At the drift-diffusion with the PBEsol/HSE06 barrier level, the WC gate on 2.3 nm of HfO₂ over 0.7 nm of interfacial SiO₂ shows a threshold voltage of -0.0391 V.
At the VASP (PBE) level, the TiN electrode on a dielectric bilayer of 2.1 nm HfO₂ and 0.5 nm SiO₂ with 1 yttrium, 1 nitrogen and 4 hafnium atoms in the capping, oxygen and contact planes respectively shows a threshold voltage of -0.133 V, a log10 of the gate leakage of -2.17 A/cm², a channel charge of 15.3 10¹²/cm² and an effective work function of 4.07 eV.
According to our DFT code (LDA), the MoC/HfO₂/SiO₂ stack (t_HfO₂ = 2.8 nm, t_SiO₂ = 0.4 nm) with 2 cap-plane Al and 1 oxygen-plane N atoms has a threshold voltage of 0.277 V, a log10 of the gate leakage of -6.60 A/cm², an effective work function of 4.48 eV and a work of separation of 7.02 J/m².
According to our DFT code (r²SCAN), TiC gate on 2.1 nm HfO₂ over a 0.5 nm SiO₂ interlayer (3 O-plane and 4 contact-plane sites vacant, 3 N incorporated in the second plane) has a threshold voltage of 0.248 V, a log10 of the gate leakage of -3.82 A/cm² and an effective work function of 4.45 eV.
According to VASP (PBE), TaC on 2.5 nm HfO2 and 0.5 nm SiO2, oxygen plane with 3 N, contact plane with 2 Mo and 2 Ru has a threshold voltage of 0.0529 V, a log10 of the gate leakage of -4.70 A/cm² and an effective work function of 4.26 eV.
At the VASP (PBE) level, the high-κ/metal gate stack of NbN, 1.4 nm HfO₂ and 0.8 nm interfacial SiO₂ whose cap plane holds 1 Al, oxygen plane 3 N, contact plane 4 W and second plane 4 C shows a threshold voltage of 0.147 V, a log10 of the gate leakage of -2.06 A/cm², a channel charge of 8.44 10¹²/cm² and an effective work function of 4.35 eV.
At the DFT code (r²SCAN) level, the HfN gate on 2.2 nm HfO₂ with a 0.7 nm SiO₂ interfacial layer and an oxygen plane incorporating 2 C and 1 N shows a threshold voltage of -0.0138 V, a log10 of the gate leakage of -4.23 A/cm² and an effective work function of 4.20 eV.
At the VASP (PBE) level, the ZrN electrode on the HfO₂/SiO₂ bilayer (2.3 nm/0.7 nm) with 2 aluminum and 1 titanium atoms at the cap plane, 3 O-plane and 4 contact-plane sites unoccupied, and 2 oxygen atom(s) at the second plane shows a threshold voltage of 1.00 V, a channel charge of 5.57e-06 10¹²/cm² and an effective work function of 5.21 eV.
According to our DFT code (LDA), the NbC/HfO₂/SiO₂ stack (t_HfO₂ = 2.8 nm, t_SiO₂ = 0.6 nm) with 3 cap-plane Zr and 1 oxygen-plane N atoms has a threshold voltage of 0.189 V, a log10 of the gate leakage of -7.29 A/cm², an effective work function of 4.40 eV and a work of separation of 4.80 J/m².
According to our DFT code (PBE), the VN electrode on 2.1-nm-thick HfO₂ and 0.7-nm-thick SiO₂ with 2 aluminum atom(s) in the capping plane, 3 oxygen-plane and 4 contact-plane sites unoccupied, and 1 oxygen atom(s) in the second plane has a threshold voltage of 0.392 V, a log10 of the gate leakage of -5.75 A/cm², a channel charge of 4.26 10¹²/cm², an effective work function of 4.60 eV and a work of separation of 5.92 J/m².